| Formula | Case | Method | Remark | Transition level above valence band of In0.5Ga0.5As (-1/-2) [eV] |
|---|---|---|---|---|
| As on Ga's site near the interface of Al2O3 on As-terminated In0.5Ga0.5As(001) | 5.4 Å into the In0.5Ga0.5As from interface 2, the lower As-terminated (001) face of In0.5Ga0.5As against Al2O3, at a site bonded to 4 As | TASK | one site in one model; a metastable level in HSE06; not converged with the cell's size; the same calculation in HSE06 missed its lab check | 0.74 |